Calculated properties

According to r2SCAN+U, Ba₂Co₂AlF₁₁ in P3₂ has an Al-site V_zz of 1.55 ×10²¹ V/m², an electric field gradient asymmetry η at the aluminum nucleus of 0.75, a modulus of the aluminum nuclear quadrupole coupling e²Qq/h of 5.50 MHz and a highest NQR transition frequency for Al of 1.52 MHz.
At the r2SCAN meta-GGA level, NbPd₆Au₂ in P4₂/mnm shows a Nb-site V_zz of -1.73 ×10²¹ V/m², an electric field gradient asymmetry η at the niobium nucleus of 0.77, a modulus of the niobium nuclear quadrupole coupling e²Qq/h of 13.4 MHz and a highest NQR transition frequency for Nb of 2.13 MHz.
At the r2SCAN meta-GGA level, pyrochlore Pb₂Gd₂O₇ shows a Pb-site V_zz of 26.6 ×10²¹ V/m², an electric field gradient asymmetry η at the lead nucleus of 0.00, a Gd-site V_zz of -13.8 ×10²¹ V/m², an electric field gradient asymmetry η at the gadolinium nucleus of 0.00, a modulus of the gadolinium nuclear quadrupole coupling e²Qq/h of 424 MHz and a highest NQR transition frequency for Gd of 212 MHz.
At the r2SCAN meta-GGA level, Rh₂InSi in P4/mmm shows a Si-site V_zz of -1.09 ×10²¹ V/m² and an electric field gradient asymmetry η at the silicon nucleus of 0.00.
At the r2SCAN+rVV10 level, RbGaCl₄ in Pnma shows a Rb-site V_zz of -2.36 ×10²¹ V/m², an electric field gradient asymmetry η at the rubidium nucleus of 0.13, a modulus of the rubidium nuclear quadrupole coupling e²Qq/h of 7.62 MHz, a highest NQR transition frequency for Rb of 3.82 MHz, a Ga-site V_zz of -0.81 ×10²¹ V/m² and an electric field gradient asymmetry η at the gallium nucleus of 0.48.
At the r2SCAN+rVV10 level, NaTlSnBr₆ in P3̄1c shows a Sn-site V_zz of -0.20 ×10²¹ V/m², an electric field gradient asymmetry η at the tin nucleus of 0.00, a Br-site V_zz of 38.6 ×10²¹ V/m², an electric field gradient asymmetry η at the bromine nucleus of 0.22, a modulus of the bromine nuclear quadrupole coupling e²Qq/h of 288 MHz and a highest NQR transition frequency for Br of 145 MHz.
According to r2SCAN meta-GGA, CdHPO₃ in R3̄ has a Cd-site V_zz of -5.43 ×10²¹ V/m², an electric field gradient asymmetry η at the cadmium nucleus of 0.68, a H-site V_zz of 1.73 ×10²¹ V/m², an electric field gradient asymmetry η at the hydrogen nucleus of 0.01, a modulus of the hydrogen nuclear quadrupole coupling e²Qq/h of 0.119 MHz and a highest NQR transition frequency for H of 0.090 MHz.
At the r2SCAN meta-GGA level, La₂Sc₄Ge₃O₂ in I4/mmm shows a La-site V_zz of 0.66 ×10²¹ V/m², an electric field gradient asymmetry η at the lanthanum nucleus of 0.00, a modulus of the lanthanum nuclear quadrupole coupling e²Qq/h of 3.27 MHz, a highest NQR transition frequency for La of 0.700 MHz, a Sc-site V_zz of -2.87 ×10²¹ V/m² and an electric field gradient asymmetry η at the scandium nucleus of 0.25.
According to r2SCAN meta-GGA, CrPd₆Al in Cmmm has a Cr-site V_zz of -1.27 ×10²¹ V/m², an electric field gradient asymmetry η at the chromium nucleus of 0.84, a modulus of the chromium nuclear quadrupole coupling e²Qq/h of 4.61 MHz, a highest NQR transition frequency for Cr of 2.56 MHz, an Al-site V_zz of 1.74 ×10²¹ V/m² and an electric field gradient asymmetry η at the aluminum nucleus of 0.10.
According to r2SCAN meta-GGA, Sr₂Ir₅Ga₄ in Fmmm has a Sr-site V_zz of -4.28 ×10²¹ V/m², an electric field gradient asymmetry η at the strontium nucleus of 0.55, a modulus of the strontium nuclear quadrupole coupling e²Qq/h of 31.6 MHz, a highest NQR transition frequency for Sr of 5.13 MHz, a Ga-site V_zz of -11.0 ×10²¹ V/m² and an electric field gradient asymmetry η at the gallium nucleus of 0.69.
At the r2SCAN meta-GGA level, MgCu₆Zn₅ in Cmmm shows a Mg-site V_zz of 0.17 ×10²¹ V/m², an electric field gradient asymmetry η at the magnesium nucleus of 0.03, a modulus of the magnesium nuclear quadrupole coupling e²Qq/h of 0.835 MHz and a highest NQR transition frequency for Mg of 0.250 MHz.
At the r2SCAN+rVV10 level, AgMgI3 in P-31m shows an Ag-site V_zz of 14.5 ×10²¹ V/m², an electric field gradient asymmetry η at the silver nucleus of 0.00, a Mg-site V_zz of -0.027 ×10²¹ V/m², an electric field gradient asymmetry η at the magnesium nucleus of 0.00, a modulus of the magnesium nuclear quadrupole coupling e²Qq/h of 0.132 MHz and a highest NQR transition frequency for Mg of 0.040 MHz.
At the r2SCAN meta-GGA level, HfPdZn₄ in P6/mmm shows a Hf-site V_zz of -25.4 ×10²¹ V/m², an electric field gradient asymmetry η at the hafnium nucleus of 0.00, a modulus of the hafnium nuclear quadrupole coupling e²Qq/h of 2068 MHz, a highest NQR transition frequency for Hf of 443 MHz, a Pd-site V_zz of -2.40 ×10²¹ V/m² and an electric field gradient asymmetry η at the palladium nucleus of 0.00.
According to r2SCAN+U, Cr₂PaSbO₈ in I4̄m2 has a Sb-site V_zz of 4.57 ×10²¹ V/m², an electric field gradient asymmetry η at the antimony nucleus of 0.00, a modulus of the antimony nuclear quadrupole coupling e²Qq/h of 60.0 MHz and a highest NQR transition frequency for Sb of 18.0 MHz.
According to r2SCAN meta-GGA, MgPtSc₂O₆ in R3̄ has a Mg-site V_zz of 0.52 ×10²¹ V/m², an electric field gradient asymmetry η at the magnesium nucleus of 0.00, a modulus of the magnesium nuclear quadrupole coupling e²Qq/h of 2.51 MHz, a highest NQR transition frequency for Mg of 0.754 MHz, a Sc-site V_zz of 6.16 ×10²¹ V/m² and an electric field gradient asymmetry η at the scandium nucleus of 0.00.
At the r2SCAN meta-GGA level, Ni₄CuZn₃ in R3̄m shows a Cu-site V_zz of -0.35 ×10²¹ V/m², an electric field gradient asymmetry η at the copper nucleus of 0.00, a modulus of the copper nuclear quadrupole coupling e²Qq/h of 1.88 MHz and a highest NQR transition frequency for Cu of 0.941 MHz.
According to r2SCAN meta-GGA, YSc2Ga in Cmcm has an Y-site V_zz of 2.54 ×10²¹ V/m², an electric field gradient asymmetry η at the yttrium nucleus of 0.18, a Sc-site V_zz of -0.88 ×10²¹ V/m², an electric field gradient asymmetry η at the scandium nucleus of 0.39, a modulus of the scandium nuclear quadrupole coupling e²Qq/h of 4.66 MHz and a highest NQR transition frequency for Sc of 0.983 MHz.
At the r2SCAN meta-GGA level, AgGaAl in I4mm shows an Al-site V_zz of 0.24 ×10²¹ V/m², an electric field gradient asymmetry η at the aluminum nucleus of 0.00, a modulus of the aluminum nuclear quadrupole coupling e²Qq/h of 0.843 MHz and a highest NQR transition frequency for Al of 0.253 MHz.
According to r2SCAN meta-GGA, LiSbSiO5 in C2/c has a Li-site V_zz of -0.182 ×10²¹ V/m², an electric field gradient asymmetry η at the lithium nucleus of 0.73, a modulus of the lithium nuclear quadrupole coupling e²Qq/h of 0.176 MHz, a highest NQR transition frequency for Li of 0.096 MHz, a Sb-site V_zz of -6.52 ×10²¹ V/m² and an electric field gradient asymmetry η at the antimony nucleus of 0.80.
According to r2SCAN meta-GGA, ZrNi₄Al₈ in I4/mmm has a Zr-site V_zz of 1.12 ×10²¹ V/m², an electric field gradient asymmetry η at the zirconium nucleus of 0.00, a modulus of the zirconium nuclear quadrupole coupling e²Qq/h of 4.76 MHz, a highest NQR transition frequency for Zr of 1.43 MHz, a Ni-site V_zz of -3.29 ×10²¹ V/m² and an electric field gradient asymmetry η at the nickel nucleus of 0.25.
According to r2SCAN meta-GGA, Mo₂GeC in P6₃/mmc has a Mo-site V_zz of 0.39 ×10²¹ V/m², an electric field gradient asymmetry η at the molybdenum nucleus of 0.00, a modulus of the molybdenum nuclear quadrupole coupling e²Qq/h of 0.205 MHz, a highest NQR transition frequency for Mo of 0.061 MHz, a Ge-site V_zz of -15.5 ×10²¹ V/m² and an electric field gradient asymmetry η at the germanium nucleus of 0.00.
According to r2SCAN meta-GGA, Hf₂SnC in R3̄m has a Hf-site V_zz of 7.30 ×10²¹ V/m², an electric field gradient asymmetry η at the hafnium nucleus of 0.00, a modulus of the hafnium nuclear quadrupole coupling e²Qq/h of 595 MHz, a highest NQR transition frequency for Hf of 127 MHz, a Sn-site V_zz of -29.7 ×10²¹ V/m² and an electric field gradient asymmetry η at the tin nucleus of 0.00.
According to r2SCAN+rVV10, FrLiTe in P4/nmm has a Fr-site V_zz of 0.115 ×10²¹ V/m², an electric field gradient asymmetry η at the francium nucleus of 0.00, a Li-site V_zz of 0.069 ×10²¹ V/m², an electric field gradient asymmetry η at the lithium nucleus of 0.00, a modulus of the lithium nuclear quadrupole coupling e²Qq/h of 0.067 MHz and a highest NQR transition frequency for Li of 0.034 MHz.
At the r2SCAN meta-GGA level, AgZnGa2 in Pmna shows an Ag-site V_zz of 7.40 ×10²¹ V/m², an electric field gradient asymmetry η at the silver nucleus of 0.30, a Zn-site V_zz of 5.20 ×10²¹ V/m², an electric field gradient asymmetry η at the zinc nucleus of 0.14, a modulus of the zinc nuclear quadrupole coupling e²Qq/h of 15.3 MHz and a highest NQR transition frequency for Zn of 4.59 MHz.